Computed values

Task: estimate the r2SCAN+rVV10 result for the reaction La-O + CH3OH → La-OCH3 + H-O of one molecule with one La-O bond in amorphous LaAlO3 (at one 2.64 Å bond picked as typical, with the attacked La bonded to 7 O, and the leaving O to 2 Al and 1 La at angles of 92° and 113° to the bond) (remark: not checked against measurements; a learned potential made the glass; other bonds change too; the search is unsure in glasses with a metal).
Answer: energy of the molecule beside the bond before it reacts (relative to the free gas and the empty glass) 1.69 eV

Task: estimate the optB88-vdW//rev-vdW-DF2 result for atomic F on the (110) facet of RhAl terminated by both Al and Rh, precovered with 6.9 Al(CH3) per square nanometre (1.01 nm² surface supercell) (remark: the same calculation in rev-vdW-DF2 missed its lab check on clean surfaces; the surface itself rearranges; the layer rearranges into a higher form than its reference, and a lower one may exist).
Answer: adsorption energy (negative if bound) -4.67 eV and change in adsorption energy from the clean surface (positive if weaker) 0.09 eV

Task: estimate the PBEsol on HSE06 geometries result for Cl on C's site next to N on C's site in 4H-SiC in P63mc (4H polytype, charge +1, spin 1/2, on the hexagonal site of C and the hexagonal site of C, about C1 symmetry, nucleus: C with 4 Si at 1.83 to 1.90 Å, 1.83 Å from the atom with the most spin).
Answer: isotropic ¹³C hyperfine coupling a 23.6 MHz, axial ¹³C hyperfine coupling b (A∥ = a + 2b) 1.84 MHz and net spin on the atom (in its Voronoi cell) 0.028 electrons

Q: What does r2SCAN on HSE06 geometries give for the complex formed by Fe substituting for Ga and Li substituting for Ga in wurtzite gallium nitride in P6_3mc (charge -2, spin 5/2, about Cs symmetry, nucleus: Ga with 4 N at 1.93 to 1.96 Å, 3.21 Å from the atom with the most spin, mean of 2 alike) (remark: the isotropic part lacks core polarization; in a test radical the isotropic part was over 25% off the all-electron value)?
A: The isotropic ⁶⁹Ga hyperfine coupling a is 8.94 MHz and the axial ⁶⁹Ga hyperfine coupling b (A∥ = a + 2b) is 0.87 MHz.

Task: estimate the r2SCAN result for an In atom (neighbours O at 2.08, 2.12, 2.13, 2.15, 2.22 and 2.25 Å; nearest metal Ga at 2.93 Å; 6.33 Å from the defect) at an O vacancy holding one H (charge 0; as H on metal; the missing O was bonded to 1 In and 2 Ga; nearest metals Ga at 1.8 Å, Ga at 2.2 Å, In at 2.4 Å, In at 3.2 Å and In at 3.7 Å) in amorphous phase of InGaZnO4 (3 K/ps quench) (remark: not checked against measurements; a learned potential made the glass; it may ionize in a larger cell; this method's Ga and In couplings were 30 to 70% too small in two measured radicals; the isotropic part lacks core polarization; this form is never the stable one in HSE06).
Answer: isotropic ¹¹⁵In hyperfine coupling 147 MHz, principal ¹¹⁵In hyperfine value (smallest in size) 146 MHz, principal ¹¹⁵In hyperfine value (middle in size) 146 MHz and principal ¹¹⁵In hyperfine value (largest in size) 150 MHz

Q: What does ωB97M-V//r2SCAN+rVV10 give for HCOOH adsorbed on fluorinated monoclinic ZrO2(-111), with 18.0 F per nm² (coverage 0.75 per nm², intact) (remark: not checked against measurements; the surface is metastable, as it has a lower form; a bond of the surface opens)?
A: The adsorption energy (negative if bound) is -1.24 eV.

Task: estimate the r2SCAN result for an O atom (bonded to 4 In; 2.98 Å from the defect) at an O vacancy with one H 2.1 Å away (charge -1; as H on metal; the missing O was bonded to 3 In and 1 Zn; the metals nearest to the vacant site are In at 1.6 Å, In at 1.8 Å, Zn at 2.4 Å, In at 2.8 Å and In at 3.5 Å) in amorphous phase of In-Ga-Zn-O with 10:1:1 cation stoichiometry (remark: such values missed their lab check; a learned potential made the glass; it may ionize in a larger cell; metals trap two of the electrons, and in HSE06 such forms are almost never as stable as charge +1; the sign means little, as η is near 1).
Answer: quadrupole coupling C_Q of ¹⁷O -1.48 MHz and field-gradient asymmetry η 0.94

Task: estimate the HISS result for Ru on Ti's site in rutile TiO2 in P42/mnm (net spin 1 μB at charge -1 and 0 μB at charge -2) (remark: depends on the cell's size; such values missed their lab check).
Answer: vertical emission energy if radiative (electron capture at charge -1) 0.08 eV and vertical photoionization energy (electron release from charge -2) 1.38 eV

Task: estimate the HSE06 on r2SCAN geometries result for an O atom (bonded to 4 Zn; to 5 Zn without the defect; 3.37 Å from the defect) at interstitial H (charge +1; as a hydroxyl; nearest metals Ga at 2.4 Å, Zn at 2.4 Å, Zn at 2.5 Å, Ga at 2.6 Å and Zn at 2.7 Å) in amorphous oxide of Ga and Zn in the atomic ratio 1:5 (remark: such values missed their lab check; a learned potential made the glass).
Answer: quadrupole coupling C_Q of ¹⁷O -2.51 MHz

Task: estimate the PBEsol on r2SCAN geometries result for Ag in an interstitial position in zirconium diboride (ZrB2) in P6/mmm (remark: not checked against measurements; may not be converged with the cell's size; it pushes an atom of B off its site).
Answer: solution energy (against bulk Ag) 9.62 eV

Task: estimate the transition-state theory on RPBE with PBEsol's prefactor result for a single aluminum atom on the (111) face of rhodium (remark: the same calculation in r2SCAN+rVV10 missed its lab check on barriers).
Answer: rate per path of hopping in the easiest direction (25 °C) 2.8e+09 s⁻¹, rate per path of hopping in the easiest direction (100 °C) 1.2e+10 s⁻¹, rate per path of hopping in the easiest direction (250 °C) 6.4e+10 s⁻¹ and rate per path of hopping in the easiest direction (400 °C) 1.6e+11 s⁻¹

Task: estimate the HISS result for Ge_i near the HfO2/SiO2/Si0.75Ge0.25(001) interface (Si0.75Ge0.25 strained to Si) (1.4 Å into the amorphous SiO2 from interface 4, the lower (001) face of Si0.75Ge0.25 against SiO2, bonded to 3 O at charge +2, bonded to 1 H + 1 O + 2 Si at charge 0) (remark: one site in one model; the defect moves or rebonds away from this site; not converged with the cell's size; its depth differs with its charge; the same calculation in HSE06 missed its lab check).
Answer: effective correlation energy U (charge +1) -2.46 eV

Task: estimate the B2GP-PLYP-D3(BJ)//ωB97X-D3(BJ) result for the gas-phase dissociative ionization e⁻ + SbCl2(NEt2) → SbCl(NEt2) + Cl⁺ + 2 e⁻ (remark: not checked against measurements).
Answer: thermochemical threshold energy at 0 K 16.35 eV

Q: What does rev-vdW-DF2 give for the band of the bend of SiH bonded to C and two Si (mixed with the C-Si stretch of SiH bonded to C and two Cl; skeletal bend at C bonded to four Si; the higher in wavenumber of 2 such; one mode per cell) at the reacting site after the step SiH2Cl2(g) → SiHCl2* + H* (at the two atoms of one dimer (bare Si and bare C)) on bare Si(001)-2×1 (2.4 nm² supercell) (remark: not checked against measurements; the product may have lower forms)?
A: The infrared intensity (per cell, field normal to the surface) is 3.9 km/mol.

Task: estimate the rev-vdW-DF2 result for the reaction Ni(iPr-dad)2* → Ni(CH3CH(CH3)NCHCHNC(CH3)CH3)(iPr-dad)* + H* on Al/Ni-terminated NiAl(110) precovered with 8.5 H per nm² (1.64 nm² cell, iPr-dad: 1,4-diisopropyl-1,4-diazabutadiene).
Answer: C-H distance in the transition state (breaking bond) 1.87 Å, magnitude of the transition state's imaginary frequency (rigid slab) 337 cm-1, net Bader charge on the adsorbate in the transition state -0.35 e and zero-point correction to the forward barrier -0.18 eV

Task: estimate the harmonic transition-state theory on optB88-vdW//rev-vdW-DF2 result for SiH2I2* → SiHI2* + H* on NiSi2(111), Si-terminated, 5.2 CH2CHCH2 nm⁻² precoverage (1.15 nm² surface supercell) (remark: the same calculation in rev-vdW-DF2 missed its lab check on clean surfaces' barriers; the layer has a lower arrangement that the search missed; the surface itself rearranges; the search may have missed a lower arrangement of the layer; the barrier may be too low, as DFT didn't follow the whole path).
Answer: log10 of the reaction probability per collision from the gas (300 °C, if the layer doesn't block it) -8.9

Q: What does RPBE//rev-vdW-DF2 give for dissociation of adsorbed Mo((CH3)3CN)2(N(CH3)2)2 into Mo((CH3)3CN)2(N(CH3)2) and N(CH3)2, both adsorbed, on molybdenum (110) precovered by 11.4 Si atoms per square nanometre (1.75 nm² surface supercell) (remark: the surface itself rearranges)?
A: The energy of the transition state relative to the gas-phase reactant is 1.61 eV and the energy of the transition state less that on the clean surface, both relative to the gas is 1.40 eV.

Task: estimate the r2SCAN result for niobium trialuminide (NbAl3) in I4/mmm (D0₂₂ structure, equibiaxial tensile loading of the (100) plane, plane normal stress-free).
Answer: strain energy (at 0.8% biaxial strain) 1.8 meV/atom, strain energy (at 2% biaxial strain) 10.8 meV/atom, strain energy (at 4% biaxial strain) 40.6 meV/atom, strain energy (at 6% biaxial strain) 86.3 meV/atom and strain energy (at 8% biaxial strain) 144.5 meV/atom

Task: estimate the r2SCAN result for P trapped at a vacancy of Hf in hafnium nitride (HfN) in Fm-3m (P at a site neighboring 1 N).
Answer: Bader charge of P -0.12 e and Bader volume of P 15.2 Å³

Q: What does LDA give for polar orthorhombic (Pca21) HfO2 with Nd on 6.25% of the cation sites and compensating vacancies on 1.56% of the O sites ((111) film at 0% biaxial strain, one quasi-random Hf30Nd2O63 cell, uniform polarization reversal through the tetragonal structure) (remark: the same calculation in r2SCAN+rVV10 missed its lab check; the tetragonal structure is distorted; real films switch at far lower fields)?
A: The intrinsic coercive field from the path's steepest slope (forward) is 20.8 MV/cm and the intrinsic coercive field from the path's steepest slope (backward) is 17.2 MV/cm.

Task: estimate the rev-vdW-DF2//r2SCAN+rVV10 result for the reaction O-H* + O-Ta(NtBu)(NEt2)2* → (O)2Ta(NtBu)(NEt2)* + HNEt2 (later ligand exchange; following O-H* + Ta(NtBu)(NEt2)3 → O-Ta(NtBu)(NEt2)2* + HNEt2; the grafted Ta is bonded to two O and one OH of the surface) on hydroxylated monoclinic-phase HfO2(001) at 7.6 bridging OH per nm² (1.06 nm² surface cell) (remark: r2SCAN+rVV10 missed its lab check on barriers).
Answer: activation barrier 1.00 eV and reverse barrier (from the adsorbed products) 1.12 eV

Q: What does PW6B95-D3(BJ)//ωB97X-D3(BJ) give for the gas-phase ligand exchange Ti(N(CH3)2)3Cp + Al(CH3)3 → Ti(N(CH3)2)2(CH3)Cp + Al(N(CH3)2)(CH3)2 (remark: not checked against measurements; the saddle lies below the separated products)?
A: The activation enthalpy at 298 K (from separated reactants, singlet path) is -18.8 kJ/mol.

Task: estimate the optB88-vdW//rev-vdW-DF2 result for SiH2I2 adsorbed on Si-terminated Mo3Si(110) precovered with 7.4 Br per nm² (1.35 nm² cell) (remark: the same calculation in rev-vdW-DF2 missed its lab check on clean surfaces).
Answer: adsorption energy (negative if bound) -0.54 eV

Task: estimate the r2SCAN+rVV10 result for a C atom (bonded to H and 2 C, and to Cu of the surface) of intact adsorbed hexafluoroacetylacetone (enol) on bare Cu(100) (coverage 0.99 per nm²).
Answer: bond length C-H 1.08 Å, shortest bond length C-C 1.39 Å, longest bond length C-C 1.47 Å, bond length C-Cu (to the surface) 2.24 Å and height above the adsorbate-free surface's top heavy atom 2.2 Å